Simulation summary

| formula | space group | functional | energy of formation [eV/atom] |
|---|---|---|---|
| RbSbF<sub>6</sub> | R-3, no. 148 | DFT-PBEsol | -2.6 |
| ZrAgIn<sub>2</sub> | P4/mmm, no. 123 | DFT-PBEsol | -0.3 |